Computed values

Formula, Space group, Theory, Result
Sc3TaN4, Cmmm, r²SCAN, permittivity at 633 nm (ε1) -4.5; permittivity at 633 nm (ε2) 2.0
monoclinic LiMn₂(PO₄)₂, "P2₁, no. 4", r2SCAN+U, computed band gap 0.17 eV
NaTl2PaTe4, P2/m, r2SCAN+rVV10, nearest neighbours (Pa–Te) 2.93 Å; nearest neighbours (Na–Te) 3.15 Å; nearest neighbours (Tl–Te) 3.33 Å
orthorhombic MgZrZnAl, "Pmmm, no. 47", r²SCAN, elastic constant (C44) 73.2 GPa; elastic constant (C55) 77.4 GPa; elastic constant (C66) 87.2 GPa
calcium ferrite-type CaAl₂O₄, -, r²SCAN, "electrons per atom (filled shells, Al 3p) 0.7; band centre from the valence band top (filled shells, Al 3p) -3.52 eV; electrons per atom (filled shells, O 2p) 5.2; band centre from the valence band top (filled shells, O 2p) -2.33 eV"
rhombohedral YMg₂Au₄In, "R-3m, no. 166", r²SCAN, interband ε2 (3 eV) 7.7; interband ε2 (5 eV) 4.7
trigonal TlHgGaF₆, "P312, no. 149", r2SCAN + SOC, valence spin splitting 1 meV; conduction spin splitting 0.00 meV
MgAg4Al2, I4/mmm, r²SCAN, states at the Fermi level per eV per atom of its element (Ag 4d) 0.034; states at the Fermi level per eV per atom of its element (Al 3p) 0.27